Simulation summary

compound; space group; case; functional; remark; result
product complex of the gas-phase reaction Al(CH3CH(CH3)O)(CH3)2 + SiH3OH → Al(OSiH3)(CH3)2 + CH3CH(CH3)OH; -; "singlet; second reactant: a molecular model of a lone silanol, in its smallest model; surface modeled: silica"; r2SCAN-D4//ωB97X-D3(BJ); not checked against measurements; enthalpy change from the free reactants at 298 K -121.3 kJ/mol
quartz (SiO2); P3_221, #154; fluorine-for-oxygen substitution (F_O), q = +1, point group C1; RPBE at r2SCAN's lattice; -; average distance between the defect F atom and 2 neighboring Si atoms 1.782 Å
the gas-phase dissociative electron attachment e⁻ + 1,4-C6H4(NH2)2 → C6H7N2 (SMILES [NH]c1ccc(N)cc1) + H⁻; -; parent molecule: 1,4-diaminobenzene; r2SCAN-D4//ωB97X-D3(BJ); not checked against measurements; thermochemical threshold Eth(0 K) 2.77 eV
ZrSi; Cmcm, #63; vacant zirconium site (Va_Zr); PBEsol + dilute-defect thermodynamics; the same calculation in r2SCAN missed its lab check on diffusion in compounds; "apparent defect formation energy at 300 °C, stoichiometric composition 2.44 eV; apparent activation energy of defect formation at 300 °C for a 0.2 at.% Si excess 0.96 eV; apparent activation energy of defect formation at 300 °C for a 0.2 at.% Zr excess 4.88 eV"
3C-GaP; -; H_i diffusion, path: the lowest for long-range travel, charge -1; HSE06 hybrid DFT; not checked against measurements; "lowest principal component of the activation elastic dipole tensor, transition state minus the orientation average of the ground state (positive if the crystal expands) -5.6 eV; middle eigenvalue of ΔP = P_saddle − ⟨P_ground state⟩, with ⟨ ⟩ the average over orientations (positive for lattice expansion) 2.5 eV; highest principal value of the activation elastic dipole tensor (saddle point minus orientation-averaged ground state, positive for expansion) 2.5 eV"
a parallel bilayer of BN in Ab Ab stacking; -; at -1% biaxial strain, sites lettered from the bottom, anions in capitals; optB86b-vdW; "not checked against measurements; sensitive to the choice of valence shells"; "energy relative to Ab Bc stacking 26.51 meV per unit cell; spacing of the atomic planes bounding the van der Waals gap 3.536 Å"
atomic phosphorus overlayer on the molybdenum (110) surface; -; surface cell area 1.12 nm²; r2SCAN+rVV10//rev-vdW-DF2; "at best metastable in rev-vdW-DF2; a forced packing, past saturation"; mean energy of formation per adsorbate from PH3(g) and H2(g) at 17.8 per nm² -0.91 eV
alpha-GaN; -; fluorine at an interstitial site (F_i), charge 0, spin 1/2, about Cs symmetry, nucleus: Ga with 4 N at 1.88 to 1.95 Å, 1.88 Å from the atom with the most spin; HSE06 hybrid DFT; this charge is never the stable one; "CQ(⁶⁹Ga) 18.2 MHz; η_EFG 0.49; spin-up minus spin-down electron count in the atom's Voronoi cell -0.004 electrons; s-projected spin magnetization within the atom's PAW sphere -0.006 electrons; p-orbital spin population in the atom's PAW sphere -0.010 electrons; d-orbital spin population in the atom's PAW sphere 0.011 electrons"
amorphous In-Ga-Zn oxide (In:Ga:Zn = 10:1:1); -; O atom (bonded to 3 In and 1 Zn at 1.93 to 2.32 Å), defect-free, quenched sample 1; HSE06 on r2SCAN geometries; "such values missed their lab check; a learned potential made the glass"; ¹⁷O quadrupole coupling constant (C_Q) -2.74 MHz
wurtzite GaN with Zn on 12.5% of the cation sites and Si on 12.5% of the cation sites; -; stress-free, one quasi-random Ga36Zn6Si6N48 cell; DFT (PBEsol); not checked against measurements; vL along c at constant D 8.06 km s⁻¹
Pca2₁ Hf0.5Zr0.5O2 with 6.25% Mg on cation sites, compensated by vacancies on 3.12% of O sites; -; (001) thin film under -2% biaxial strain, one quasirandom Hf15Zr15Mg2O62 supercell; r2SCAN+rVV10; -; "Z*(Mg), mean 2.27 e; Z*(Hf), mean 5.17 e; Z*(Zr), mean 5.30 e; Z*(O), mean -2.61 e"
AlN(10-10) surface terminated by one NH2 per top-layer Al and one H per top-layer N; -; reaction N-H* + WF6 → N-WF5* + HF (first ligand exchange), 0.93 nm² surface cell; r2SCAN+rVV10; "not checked against measurements; other bonds change too"; "E_ads before reaction (negative = bound) -1.44 eV; E(separated products) − E(separated reactants) -0.99 eV; pre-desorption reaction energy, from separated reactants to adsorbed products -1.57 eV; desorption energy of the volatile product 0.57 eV"